Calculated properties

Ni7Be5 in P-3m1; DFT (r2SCAN); formation energy from the elements -0.35 eV atom⁻¹
W₇TcSi₂ in #51; DFT (r2SCAN); formation energy from the elements -0.13 eV atom⁻¹
ScV₂Al₂₀ in #227; DFT (r2SCAN); formation energy from the elements -0.18 eV atom⁻¹
Cs₂Cu₂MgI₆ in #11; r²SCAN+rVV10; formation energy from the elements -1.06 eV atom⁻¹
CaYSi₂Te₆ in #146; r²SCAN+rVV10; formation energy from the elements -0.78 eV atom⁻¹
Ag2Hg2SiSe3S2 in P21; DFT (r2SCAN); formation energy from the elements -0.34 eV atom⁻¹
ThSi in #225; r²SCAN+rVV10; formation energy from the elements -0.69 eV atom⁻¹; vs measured: ThSi (Pnma): formation enthalpy = -126 kJ/mol (298 K)
Cs₂₀BiAs₃S₁₆F₈ in #8; HSEsol; formation energy from the elements -1.52 eV atom⁻¹
Ti3Hg2B4 in P-3m1; DFT (r2SCAN); formation energy from the elements -0.75 eV atom⁻¹
SmRh₂Ge₂ in #139; DFT (r2SCAN); formation energy from the elements -0.97 eV atom⁻¹
Cs₃LuH₆ in #2; hybrid DFT (HSE06); formation energy from the elements -0.32 eV atom⁻¹
NaAcN₂H₂ in #12; PBE0; formation energy from the elements -0.66 eV atom⁻¹
Tl₁₁Sr₁₂AuBr₂₄Cl₁₂ in #44; r²SCAN+rVV10; formation energy from the elements -1.91 eV atom⁻¹
SrLa₂Ga₂O₇ in #139; DFT (r2SCAN); formation energy from the elements -2.98 eV atom⁻¹
TaW3Mo16N10 in Imm2; DFT (r2SCAN); formation energy from the elements -0.33 eV atom⁻¹
AuTaNb₂O₈ in #15; DFT (r2SCAN); formation energy from the elements -2.49 eV atom⁻¹
Ca₃CdO₄ in #129; r²SCAN+rVV10; formation energy from the elements -2.79 eV atom⁻¹
LiTiAs in #194; DFT (r2SCAN); formation energy from the elements -0.61 eV atom⁻¹
TiSe3 in P21/m; rev-vdW-DF2; formation energy from the elements -0.86 eV atom⁻¹
ThNi₂Si₂ in #139; DFT (r2SCAN); formation energy from the elements -0.85 eV atom⁻¹
BaSc₂OsGe in #129; DFT (r2SCAN); formation energy from the elements -0.69 eV atom⁻¹
Nb₆AlBi in #123; DFT (r2SCAN); formation energy from the elements -0.10 eV atom⁻¹
AgBi₅Ta₄O₁₈ in #8; hybrid DFT (HSE06); formation energy from the elements -2.02 eV atom⁻¹
Rb₄Ba₄TiNb₂WO₁₅(O₂) in #1; DFT (r2SCAN); formation energy from the elements -2.73 eV atom⁻¹